First-principles data

Compound, Symmetry, Method, Result, experiment
titanium dichloride (TiCl2), P-3m1, rev-vdW-DF2, mass per unit volume 3.42 g/cm³; decomposition energy (negative if stable) 109 meV/atom; total DOS at the Fermi energy 0.77 per eV per atom, density = 3.13 g/cm³ (C6)
2H-niobium diselenide, P63/mmc, optB86b-vdW, net magnetic moment μ 0.0 μB per atom, -
ZnMn2N2, I4/mmm, r2SCAN, net magnetic moment μ 0.0 μB per atom, -
MgMn2As2, P-3m1, r2SCAN+rVV10, net magnetic moment μ 0.0 μB per atom, -
Cr5V3O16, P1, r2SCAN+U, mass per unit volume 4.74 g/cm³; decomposition energy (negative if stable) 39 meV/atom; total DOS at the Fermi energy 0.16 per eV per atom, -
PtBi2O2Se2, Immm, HSE06+D3, net magnetic moment μ 0.0 μB per atom, -
Au4In7 intermetallic, P-43m, r2SCAN, mass per unit volume 9.58 g/cm³; decomposition energy (negative if stable) 82 meV/atom; cohesive energy of the solid 2.99 eV atom⁻¹; total DOS at the Fermi energy 0.38 per eV per atom, -
Sr2ScGaO5, Ima2, DD-r2SCANH with spin-orbit coupling, computed energy band gap 5.7 eV, -
MgTiNbB6 (magnesium titanium niobium boride), P-6m2, r2SCAN, rigidity modulus 229 GPa; E 520 GPa, -
KNaS (potassium sodium sulfide), Pnma, r2SCAN, average volume per atom 25 Å3/atom, -
Na3TaTe4, P-43m, PBE, net magnetic moment μ 0.0 μB per atom, -
Ra2NdFeO5 (radium neodymium iron oxide), Ima2, r2SCAN+U, mass per unit volume 7.94 g/cm³; decomposition energy (negative if stable) 30 meV/atom, -
Co2Be7Si2, P3m1, PBE, average volume per atom 9 Å3/atom, -
RbLu2ScO5 (rubidium lutetium scandium oxide), R3m, HSE06, computed energy band gap 4.4 eV, -
RbBiS2 (rubidium bismuth sulfide), R-3m, r2SCAN, mass per unit volume 5.16 g/cm³; decomposition energy (negative if stable) -59 meV/atom; cohesive energy of the solid 3.14 eV atom⁻¹, -
Lu3O4Cl, P4/mmm, r2SCAN, computed minimum vertical gap between the valence and conduction bands 2.00 eV, -